| formula | space group | case | theory | remark | result |
|---|---|---|---|---|---|
| K3RbCdP2 | R3m | - | rSCAN | - | directional harmonic mean hole mass ⟨1/mh*⟩⁻¹ 2.377 mₑ |
| CuBi | Pmma | -1% biaxial strain in the (001) plane | LDA | doubtful | density of states N(E) averaged over approximately EF ± 0.2 eV 0.325 states/eV per atom |